| Formula | Functional | Valence-band offset (La2O3 minus Sr3SiO5) [eV] | Conduction-band offset (La2O3 minus Sr3SiO5) [eV] |
|---|---|---|---|
| P-3m1 La2O3(0001) on P4/ncc Sr3SiO5(100) | r2SCAN+rVV10 with HSE06 band edges | -0.65 | -0.99 |